Computed values

crystal	symmetry	method	remark	result
Fr3PbHg2F9	P-3m1	r2SCAN	-	electrons per atom (filled shells, Pb 6s) 1.8; band centre from the valence band top (filled shells, Pb 6s) -5.23 eV; electrons per atom (filled shells, Pb 6p) 0.7; band centre from the valence band top (filled shells, Pb 6p) -4.31 eV; electrons per atom (filled shells, Hg 5d) 9.9; band centre from the valence band top (filled shells, Hg 5d) -4.89 eV
monoclinic SrPt2GeSb	P21/m	r2SCAN	elastically unstable	elastic constant (C11) 155 GPa; elastic constant (C12) 69.5 GPa; elastic constant (C13) 85.2 GPa; elastic constant (C22) 144 GPa; elastic constant (C23) 83.5 GPa; elastic constant (C33) 155 GPa
monoclinic Zr8Co2Pd	C2/m	r2SCAN	-	unscreened plasma energy of free electrons 2.30 eV; least unscreened plasma energy over polarisations 2.11 eV; lowest plasmon 15.32 eV; plasmonic quality −ε1/ε2 at 633 nm 0.00; sunlight absorbed by an opaque piece 41 %; daylight through a 10 nm film 21 %
C12H18BrNO3	P21	r2SCAN+rVV10	-	quadrupole coupling size (Br) 499 MHz; highest NQR line (Br) 250 MHz
monoclinic Ba3SrU2O9	C2	r2SCAN+U	-	mean electron effective mass 6.90 electron masses
Tl2PuTe2O8	P-1	r2SCAN+rVV10	-	nearest neighbours (Pu–O) 1.78 Å; nearest neighbours (Te–O) 1.86 Å; nearest neighbours (Tl–O) 2.49 Å
monoclinic Mg2NbPd8	C2/m	r2SCAN	-	absorption of a small sphere in water (400 to 700 nm) 11 μm²/μm³; absorption of a small sphere in water (700 to 1350 nm) 3.8 μm²/μm³
tetragonal Ca2CoRu3Si4	P-4m2	r2SCAN	-	quadrupole coupling size (Co) 23.6 MHz; highest NQR line (Co) 5.07 MHz